{"compound": "am-InGaZnO4", "system": "hydroxyl's O at interstitial H (charge +1)", "method": "r2SCAN with a full core hole", "remark": "such values missed their lab check; a learned potential made the glass; some sites aren't minima in HSE06; some sites include a lasting rearrangement of the glass", "shift of the onset of the O K-edge absorption (relative to the same atom without the defect, highest of 66 sites) [eV]": 2.80, "scatter (1σ) of the shift of the onset of the O K-edge absorption (over 66 sites) [eV]": 0.35, "shift of the onset of the O K-edge absorption (relative to the same atom without the defect, mean over the 4 sites where it's bonded to 2 In) [eV]": 1.45, "shift of the onset of the O K-edge absorption (relative to the same atom without the defect, mean over the 7 sites where it's bonded to 2 In and 1 Ga) [eV]": 2.00}